Calculated properties

When SiH₃OC(CH₃)(CHC(CH₃)(O))* → SiH₃* + acac* on Mo(111) (acac: acetylacetonate) is calculated with harmonic transition-state theory on optB88-vdW//rev-vdW-DF2 (remark: the same calculation in rev-vdW-DF2 missed its lab check on barriers; it probably has a faster way to split; only an estimate, as no saddle converged), the log10 of the reverse reaction rate per site in s⁻¹ at unit coverages and 300 °C is -1.2 and the log10 of the reactive sticking probability at 300 °C is 0.0.